We ran MACE-MPA-0 (machine-learned potential) on Al1 In1 N3 Y1 in P3m1 ((0001) biaxial strain, ε∥ = -3%, ε⊥ = 0) and found that its strain energy Es is 30.21 meV/atom and its avg. in-plane stress (+ = tension) is -14.46 GPa. We ran DFT-PBEsol on Hf1 O3 Se1 Zr1 in Pmm2 (remark: doubtful) and found that its mh* (harmonic average over directions) is 0.672 m₀. When ordered In₁.₅Al₀.₅SbBi in Cm is calculated with PET-OMat-S (machine-learned potential), the lowest optical phonon frequency at Γ (imaginary shown as negative) is 19.25 cm⁻¹. When C1 N2 Nb6 in P3̄m1 (biaxial ε∥ = -2%, (0001) plane) is calculated with DFT-r2SCAN (remark: doubtful: the average over energy may be far from the value at the Fermi level itself, and can even change the other way), the density of electronic states g(E) within roughly 0.2 eV on either side of the Fermi level is 0.430 states/eV per atom. When Bi1 Ni2 Sb1 Y2 in R3m (biaxial ε∥ = +3%, (0001) plane) is calculated with LAK, the calculated band-gap energy is 0.3 eV. We ran DFT-PBEsol on Nb1 O4 Zr1 in P4/mmm (+3.6% strain applied along the [110] axis) and found that its average lateral strain is -0.832 %. We ran DFT-PBEsol on ScInN2 in R-3m (remark: without LO-TO splitting) and found that its highest Γ-point phonon frequency is 581 cm⁻¹. We ran EAM (force field) on Fe2 Ni9 Pt1 in P4/mmm ((100) biaxial strain, ε∥ = +4.5%, ε⊥ = 0) and found that its strain energy Es is 45.01 meV/atom and its avg. in-plane stress (+ = tension) is 12.48 GPa.